First-principles data

Q: What does transition-state theory on optB88-vdW//r2SCAN+rVV10 give for HfCl4 adsorbed on a full inhibitor layer of pivalic acid (bound by tBuCOOH + OH* → C5H9O2* + H2O; 3.3 per nm²), less one molecule per cell, on amorphous HfO₂ with 6.7 OH per 100 Å² of surface (1.19 nm² cell, gas at 10 Pa) (remark: not checked against measurements; one patch of a glass that a learned potential made; with estimated vibrations)?
A: The log10 of the equilibrium fractional coverage by the intact molecule, ignoring reactions (250 °C) is 0.0.

Q: What does transition-state theory on optB88-vdW//r2SCAN+rVV10 give for WCl5 adsorbed on a full inhibitor layer of aniline (bound by aniline → C6H6N* + ½ H2; 2.7 per nm²), less one molecule per cell, on clean W(110) surface (1.48 nm² cell, gas at 10 Pa) (remark: not checked against measurements; with estimated vibrations)?
A: The log10 of the equilibrium fractional coverage by the intact molecule, ignoring reactions (400 °C) is 0.0.

Q: What does transition-state theory on r2SCAN+rVV10 give for tricarbonyl(trimethylenemethane)ruthenium adsorbed on a full inhibitor layer of phenol (bound by phenol + OH* → C6H5O* + H2O; 4.1 per nm²), less one molecule per cell, on amorphous SiO₂ with 4.1 OH per 100 Å² of surface (1.45 nm² cell, gas at 10 Pa) (remark: not checked against measurements; one patch of a glass that a learned potential made; the slab has a lower form; with estimated vibrations)?
A: The log10 of the equilibrium fractional coverage by the intact molecule, ignoring reactions (250 °C) is -8.4.

Task: estimate the transition-state theory on rev-vdW-DF2//r2SCAN+rVV10 result for MoCl5 adsorbed on a full inhibitor layer of octylphosphonic acid (bound by OctPO3H2 → PC8H18O3* + ½ H2; 5.0 per nm²), less one molecule per cell, on bare TiN(100) surface (1.78 nm² cell, gas at 10 Pa) (remark: not checked against measurements; each molecule is taken to wait as the bound ion; the adsorbed precursor is ionized, so this holds only at about one per cell; with estimated vibrations).
Answer: log10 of the equilibrium fractional coverage by the intact molecule, ignoring reactions (400 °C) -4.5